When the (110) surface of L10 FeNi in P4/mmm (8.7 Å film) is calculated with EAM (force field), the specific surface energy is 1.70 J m-2.
When the (110) surface plane of orthorhombic TaPt in Cmcm, #63 (8.1 Å film) is calculated with PBEsol, the average DOS within approximately ±0.2 eV of the Fermi level is 0.868 states/eV per atom.
When a two-dimensional crystal of monoclinic PtS2Cl2 in C2/m, #12 (3 layers) is calculated with HSE06+D3, the computed band gap Eg is 1.39 eV.
We ran LDA on the (100) surface plane of orthorhombic Ca2CuO3 in Immm, #71 (4.8 Å film) and found that its work function φ is 3.55 eV.